Within HSE, CsMg₃ZnPAs₂ in Pmm2 ((010)-plane biaxial strain: -1.5%, cell clamped out of plane) is found to have a computed band gap of 1.62 eV. Within HSE, Pb3SeTe2 in Immm is found to have a computed band gap of 0.98 eV.